DFT results

| compound | symmetry | case | theory | result | measured |
|---|---|---|---|---|---|
| EuGaSi (europium gallium silicide) | No. 187 | - | r2SCAN | calculated band gap 0.00 eV | - |
| DySBr | Pmmn | - | r2SCAN+rVV10 | density 5.26 g/cm³; energy above competing phases -2 meV/atom | density 5.24 g/cm³ (FeOCl type, X-ray density) |
| CuCrCl3 (copper chromium chloride) | No. 167 | - | PBE | largest atomic moment 3.51 μB; magnetisation 0.45 T; size of the spin polarisation at Fermi level 100 %; lead of parallel spins over the best other order 6 meV per magnetic atom | - |
| KMn2GaO6 (potassium manganese gallium oxide) | No. 63 | - | r2SCAN+U | density 3.76 g/cm³; energy above competing phases -44 meV/atom | - |
| GdTiVN4 (gadolinium titanium vanadium nitride) | No. 38 | - | r2SCAN | energy of formation -1.37 eV per atom | - |
| epsilon-FeSi | P213 | - | r2SCAN | volume 10.9 Å³ per atom | - |
| CsU2Bi2 intermetallic | No. 63 | - | PBE | energy of formation 0.02 eV per atom | - |
| LiFeF4 (lithium iron fluoride) | No. 5 | - | r2SCAN | largest atomic moment 3.98 μB; magnetisation 0.31 T; lead of parallel spins over the best other order -75 meV per magnetic atom | - |
| BaGeLi2S4 | No. 121 | - | r2SCAN+rVV10 | density 3.28 g/cm³; energy above competing phases -24 meV/atom; cohesive energy 4.19 eV/atom | density 3.303 g/cm³ (tetragonal, X-ray density) |
| KCrSn2O6 (potassium chromium tin oxide) | No. 193 | - | r2SCAN | density 4.34 g/cm³; energy above competing phases 34 meV/atom; cohesive energy 4.78 eV/atom | - |
| MgNiSiO4 | Imma | - | r2SCAN+U | volume 9.3 Å³ per atom | - |
| Ta6NiGe (tantalum nickel germanide) | No. 200 | without spin polarization | r2SCAN | energy of formation -0.08 eV per atom | - |